First-principles data

InAlO<sub>3</sub> (space group Cc, no. 9), (010) facet, 6.1 Å thick by DFT-PBE → surface energy γ 1.13 J/m²
Ga3AsSb2 (space group P3m1), (11-20) surface, 6.4 Å film by DFT-PBE → surface energy γ 0.47 J/m²
body-centered cubic Mo, (110) facet, 13.4 Å thick by DFT-PBE → surface energy γ 2.87 J/m² [experimental value: Mo (bcc, Im-3m): mean surface energy 2.2 J/m²]
WTiC<sub>2</sub> (space group R-3m, no. 166), (11-20) facet, 6.1 Å thick by DFT-PBEsol → surface energy γ 3.37 J/m²
Mg<sub>5</sub>ZnO<sub>6</sub> (space group Cmmm, no. 65), (010) facet, 19.0 Å thick by SevenNet-0 (machine-learned potential) → surface energy γ 0.83 J/m²
InTe (space group Fm-3m), (110) surface, 8.7 Å film by DFT (LDA) (remark: doubtful: it includes the strain energy of another functional's geometry) → surface energy γ 0.50 J/m²
MgCdF<sub>4</sub> (space group Cmmm, no. 65), (100) facet, 13.9 Å thick by DFT (LDA) (remark: doubtful: it includes the strain energy of another functional's geometry) → surface energy γ 0.86 J/m²
Pb4SnSe5 (space group I4/mmm), (100) surface, 8.5 Å film by PET-OMAD-S (machine-learned potential) → surface energy γ 0.33 J/m²
Hf<sub>4</sub>PtCd (space group C2/m, no. 12), (100) facet, 17.3 Å thick by PET-MAD-S 1.6 (machine-learned potential) → surface energy γ 2.63 J/m²
In2GaAl2Sb5 (space group Imm2), (100) surface, 4.5 Å film by PET-OMat-S (machine-learned potential) → surface energy γ 0.37 J/m²
alpha-WB (space group I4<sub>1</sub>/amd, no. 141), (110) facet, 4.4 Å thick by PET-OMAD-S (machine-learned potential) → surface energy γ 2.67 J/m²
cubic Ag<sub>2</sub>O (space group Pn-3m, no. 224), (111) facet, 13.6 Å thick by DFT-r2SCAN (remark: doubtful: it includes the strain energy of another functional's geometry) → surface energy γ 0.64 J/m²
Ca3Cu2O4Cl2 (space group I4/mmm), (101) surface, 3.8 Å film by DFT (LDA) (remark: doubtful: it includes the strain energy of another functional's geometry) → surface energy γ 1.20 J/m²
MgZnO<sub>2</sub> (space group Pmmn, no. 59), (100) facet, 7.6 Å thick by revTPSS (remark: doubtful: it includes the strain energy of another functional's geometry) → surface energy γ 2.00 J/m²
B1 PbSe, (001) facet, 15.4 Å thick by DFT-PBE (remark: doubtful: it includes the strain energy of another functional's geometry) → surface energy γ 0.18 J/m²
dhcp Co, (0001) facet, 4.0 Å thick by DFT (LDA) (remark: doubtful: it includes the strain energy of another functional's geometry) → surface energy γ 2.65 J/m² [experimental value: Co (Fm-3m): mean surface energy 2.282 J/m² (high temperature, near melting point)]
MnP-type NiSi (space group Pnma, no. 62), (100) facet, 5.1 Å thick by DFT-PBEsol → surface energy γ 2.41 J/m²
IrNiSi<sub>2</sub> (space group Pmn2<sub>1</sub>, no. 31), (100) facet, 5.2 Å thick by vdW-DF-C09 (remark: doubtful: it includes the strain energy of another functional's geometry) → surface energy γ 2.49 J/m²
CdSnPSb (space group R3m, no. 160), (11-20) facet, 8.7 Å thick by PBE+D3 (remark: doubtful: it includes the strain energy of another functional's geometry) → surface energy γ 0.60 J/m²
PtNiSi (space group I-4m2), (100) surface, 3.9 Å film by DFT-PBE (remark: doubtful: it includes the strain energy of another functional's geometry) → surface energy γ 1.56 J/m²
Si2N2O (space group Cmc21), (010) surface, 5.5 Å film by vdW-DF-cx (remark: doubtful: it includes the strain energy of another functional's geometry) → surface energy γ 2.35 J/m²
AuIn<sub>2</sub>Sn<sub>2</sub> (space group C2/m, no. 12), (001) facet, 12.7 Å thick by DFT-PBE → surface energy γ 0.33 J/m²
RhIrO<sub>4</sub> (space group Cmmm, no. 65), (010) facet, 6.4 Å thick by PW91 (remark: doubtful: it includes the strain energy of another functional's geometry) → surface energy γ 1.16 J/m²
Na<sub>3</sub>AsSe<sub>4</sub> (space group P-42<sub>1</sub>c, no. 114), (100) facet, 14.8 Å thick by DFT-PBE → surface energy γ 0.21 J/m²